We ran r²SCAN+SOC on CsRhF₆ (R-3) and found that its local orbital moment on Rh with [1 0.79 −0.54] as the spin quantisation axis is 0.141 μ_B, its local orbital moment on F with [1 0.79 −0.54] as the spin quantisation axis is 0.016 μ_B, its local orbital moment on Rh with [−0.51 1 −0.03] as the spin quantisation axis is 0.140 μ_B and its local orbital moment on F with [−0.51 1 −0.03] as the spin quantisation axis is 0.013 μ_B.
When FeNi₁₂Ge₃ (P4/mmm) is calculated with r²SCAN+SOC, the MCA constant is -0.096 MJ/m³ and the E_MCA is -0.018 meV per magnetic atom.
We ran r²SCAN+rVV10 on the 197Au Mössbauer spectrum of Au₂O(SeO₃)₂ (Pba2) and found that its quadrupole splitting ΔEQ of Au is -0.55 mm/s, its electric field gradient Vzz at Au is -4.82 ×10²¹ V/m² and its EFG asymmetry parameter η at the Au site is 0.68.
When a native Hf interstitial in β-SrHfS₃ is calculated with HSE06 hybrid DFT (remark: further charges may be stable), the trap level Et − Ev (+4/+3) is 1.87 eV, the trap depth Ec − Et (+4/+3) is 0.46 eV, the trap level Et − Ev (+3/+2) is 2.09 eV, the trap depth Ec − Et (+3/+2) is 0.24 eV, the trap level Et − Ev (+2/+1) is 2.31 eV and the trap depth Ec − Et (+2/+1) is 0.01 eV.
We ran r²SCAN+rVV10 with HSE06 band edges on Cmcm Ta3N5(110) on P4/nmm BiOF(001) (remark: this method missed its lab check) and found that its conduction band step from BiOF to Ta₃N₅ is 0.47 eV.
When SnGeS₃ (P2₁/c) is calculated with r²SCAN+SOC, the Seebeck coefficient α without doping (third most conductive axis, T = 900 K) is -108 uV/K.
When Ba₄PdAu₂ (C2/m) is calculated with r2SCAN meta-GGA, the unsigned quadrupole coupling constant (QCC) of Au is 4.77 MHz and the frequency of the uppermost Au NQR line is 2.67 MHz.
When CrMn₃Rh₁₂ (P4/mmm) is calculated with r²SCAN+SOC, the mL(Cr) with spins along the c direction is 0.020 μ_B and the orbital magnetic moment of chromium with spins along the a axis is 0.008 μ_B.
We ran r2SCAN meta-GGA on Sr₂FeTcO₆ (I4/m) and found that its T_Curie is 174 K, its magnetic ordering temperature in the mean-field approximation is 230 K, its Weiss temperature is 230 K and its magnon band width is 80 meV.
We ran r²SCAN+rVV10 on Ba₂Ni (C2/m) and found that its 5d-projected local density of states at the Fermi level per eV per barium atom is 0.72 and its 3d-projected local density of states at the Fermi level per eV per nickel atom is 0.54.
When Sr₂MnGaTe₅ (Cmc2₁) is calculated with r²SCAN+rVV10, the Sr root mean square displacement (1D RMSD) at 298 K is 0.134 Å, the Mn root mean square displacement (1D RMSD) at 298 K is 0.136 Å, the Ga root mean square displacement (1D RMSD) at 298 K is 0.120 Å and the Te root mean square displacement (1D RMSD) at 298 K is 0.126 Å.
When CaFeBN (P4/nmm) is calculated with r²SCAN+SOC, the MCA constant is -1.42 MJ/m³ and the E_MCA is -0.43 meV per magnetic atom.
We ran r2SCAN meta-GGA on A-type Pr2O3 (P-3m1) and found that its hole polaron effective mass is 4.8 m_0.
When the 193Ir Mössbauer spectrum of VWRhIr (I-4m2) is calculated with r2SCAN meta-GGA, the quadrupole splitting ΔEQ of Ir is 0.18 mm/s, the electric field gradient Vzz at Ir is 1.16 ×10²¹ V/m² and the EFG asymmetry parameter η at the Ir site is 0.00.
When alpha-Sn (Fd-3m) is calculated with MS2, the K0 is 42 GPa. In experiments on it, the bulk modulus is 42.5 GPa (semiconducting form).
We ran HSE06 hybrid DFT on KNa2HgF8 (P2/m) and found that its theoretical Eg^dir is 2.65 eV and its theoretical band gap with SOC is 2.60 eV.